Calculated properties

[r2SCAN+rVV10] GdIn15Te8Se16 in Cm: average volume per atom = 34.1 Å³ per atom
[r2SCAN meta-GGA] Pb3BiIr4O14 in Pmma, neutral O vacancy, O-rich: ΔE_f = 0.16 eV
[r2SCAN meta-GGA] LiPdAl2(110) slab in Fm-3m: γ_surf = 1.17 J/m^2
[r2SCAN+rVV10] IrSbTe(100) slab in P213: ionization potential (IP) = 5.03 eV
[r2SCAN meta-GGA] Ni3N in P6322, (20-21) surface, no spin: γ_surf = 1.83 J/m^2
[r2SCAN meta-GGA] NaCd3O4 in Cmmm: average volume per atom = 12.7 Å³ per atom
[HSE06 hybrid DFT] ordered Cd0.125Zn0.875Se in F-43m: mass density = 5.23 g/cc, energy above the convex hull of competing phases = 11 meV per atom
[RPBE] La2GeSi in P21/m, (001) surface (remark: on (001), next to La and Si): ΔE‡(N2* dissociation, RPBE) = 0.37 eV, transition-state energy E_TS for dissociative adsorption of N2 with the RPBE functional = -0.02 eV, dissociative chemisorption energy of N2 with fragments on neighbouring sites at the RPBE level = -2.02 eV
[HSE06 hybrid DFT] Yb2GeS4 in Pnma: theoretical E_g^dir = 1.09 eV
[the study of doping limits (r2SCAN, against HSE06's band edges)] Li4Mg2GeSi3Te4S8 in P1: upper limit of the Fermi level under n-type doping, measured down from the CBM = 0.89 eV, p-type Fermi level limit above E_v = 0.77 eV, minimum of the electron and hole doping limits = 0.77 eV
[r2SCAN meta-GGA] Ti2Ru4AlSi in P4/mmm: enthalpy of formation = -0.91 eV per atom
[r2SCAN+rVV10] KLiAgSbS4 in P31: enthalpy of formation = -0.75 eV per atom
[r2SCAN+rVV10] Ba2LuInTe5 in Cmc21: enthalpy of formation = -1.53 eV per atom
[HSE06 hybrid DFT] Li2Mg3ZrO6 in C2/m: enthalpy of formation = -2.79 eV per atom
[r2SCAN meta-GGA] CsKCu2TeS in Pmmn: average volume per atom = 34.2 Å³ per atom
[r2SCAN meta-GGA] Ir3In6Te in Fmm2, (111) surface: γ_surf = 1.02 J/m^2